Al4Co5Fe (P4/mmm) by r2SCAN => interband contribution to ε2 at 0.5 eV 49, interband contribution to ε2 at 0.75 eV 36, interband contribution to ε2 at 1 eV 25, interband contribution to ε2 at 1.25 eV 25, interband contribution to ε2 at 1.5 eV 21, interband contribution to ε2 at 2 eV 19
GaCuCoTi (F-43m) by r2SCAN => interband contribution to ε2 at 0.5 eV 53, interband contribution to ε2 at 0.75 eV 44, interband contribution to ε2 at 1 eV 52, interband contribution to ε2 at 1.25 eV 28, interband contribution to ε2 at 1.5 eV 20, interband contribution to ε2 at 2 eV 15
LaMgAg (P-6m2) by r2SCAN => interband contribution to ε2 at 3 eV 9.1, interband contribution to ε2 at 5 eV 5.3
Zr3SnN (Cmcm) by r2SCAN => interband contribution to ε2 at 0.5 eV 48, interband contribution to ε2 at 0.75 eV 37, interband contribution to ε2 at 1 eV 30, interband contribution to ε2 at 1.25 eV 24, interband contribution to ε2 at 1.5 eV 22, interband contribution to ε2 at 2 eV 15